Calculations on Mg6VO8 [Fm-3m] with r²SCAN+U yield a B/G of 1.58, a longitudinal speed of sound of 8.71 km/s, a shear-wave speed cs of 5.11 km/s, an average speed of sound of 5.66 km/s, a Debye temp. of 786 K and a minimum phonon thermal conductivity of 2.3 W/(m K).
Calculations on Ga4Cu2Ti3 [C2/m, monoclinic] with r2SCAN meta-GGA (remark: metallic, and in good metals electrons carry most of the heat) yield a B/G of 1.55, a longitudinal speed of sound of 6.00 km/s, a shear-wave speed cs of 3.53 km/s, an average speed of sound of 3.92 km/s, a Debye temp. of 476 K and a minimum phonon thermal conductivity of 1.2 W/(m K).
With r²SCAN+U, we obtain for Yb2CuS2O14Te2 [P-1, triclinic] a zz component of the S electric-field-gradient tensor in its principal axis system of -1.60 ×10²¹ V/m², a S quadrupolar asymmetry parameter ηQ of 0.21, an unsigned quadrupole coupling constant (QCC) of S of 2.69 MHz and a S NQR frequency ν_NQR (highest line) of 1.36 MHz.
With r2SCAN meta-GGA, we obtain for ZnAgCa3 [P21/m, monoclinic] an imaginary dielectric function ε2 (interband only) at 0.5 eV of 95, an imaginary dielectric function ε2 (interband only) at 0.75 eV of 48, an imaginary dielectric function ε2 (interband only) at 1 eV of 33, an imaginary dielectric function ε2 (interband only) at 1.25 eV of 18, an imaginary dielectric function ε2 (interband only) at 1.5 eV of 12 and an imaginary dielectric function ε2 (interband only) at 2 eV of 6.4.
Calculations on ThK2O3 [C2/m, monoclinic] with r2SCAN meta-GGA yield a hole mass 9° off the bc-plane normal of 5.3 m_e, a hole eff. mass (b direction) of 5.4 m_e and a hole eff. mass (9° from c) of 22 m_e.
With r2SCAN meta-GGA, we obtain for RhDyGe [Pnma, orthorhombic] a reflectance trough wavelength of 650 nm and a reflectance at the dip of 42 %.
With r²SCAN+rVV10, we obtain for Li4PmHo3Te8 [R-3m] a V/N of 28.5 Å^3/atom.
Calculations on CoPtZn2 [Fm-3m] with r2SCAN meta-GGA yield a bulk modulus B0 of 161 GPa.